Calculated properties

With r²SCAN on HSE06 geometries, we obtain for Cr on Ti's site in rutile TiO2 (P42/mnm) (charge 0, spin 1, about C2 symmetry, nucleus: Ti with 6 O at 1.92 to 2.05 Å, 3.52 Å from the atom with the most spin, mean of 4 alike) (remark: hardly checked against measurements for such a metal; in a test radical the isotropic part was over 25% off the all-electron value) an A_iso(⁴⁷Ti) of -0.94 MHz and a ⁴⁷Ti anisotropic hyperfine coupling b (A∥ = a + 2b) of -0.19 MHz.

Calculations on the (H_i–Al_Ti) defect complex in tetragonal strontium titanium oxide (charge +1, spin 1/2, about C1 symmetry, nucleus: Ti with 6 O at 1.84 to 2.17 Å, 2.17 Å from the atom with the most spin) with HSE06 (remark: some of the distortion may be the host's own) yield an A_iso(⁴⁷Ti) of 0.93 MHz, a ⁴⁷Ti anisotropic hyperfine coupling b (A∥ = a + 2b) of -0.32 MHz, a nuclear quadrupole coupling constant CQ of ⁴⁷Ti of 18.9 MHz, an EFG asymmetry parameter η of 0.45, a spin-up minus spin-down electron count in the atom's Voronoi cell of -0.009 electrons and an integrated d spin density inside the atomic PAW sphere of -0.009 electrons.

Calculations on the (Ti_Hf–S_O) defect complex in monoclinic hafnium dioxide (P21/c, no. 14) (charge +1, spin 1/2, on the O site with 3 Hf at a mean 2.08 Å, about C1 symmetry, nucleus: Ti with 6 O at 1.87 to 2.45 Å and 1 S at 2.32 Å, part of the defect, 2.32 Å from the atom with the most spin) with HSE06 (remark: transition-metal guests' couplings missed their lab check; this charge is never the stable one) yield an A_iso(⁴⁷Ti) of 0.70 MHz and a ⁴⁷Ti anisotropic hyperfine coupling b (A∥ = a + 2b) of -0.65 MHz.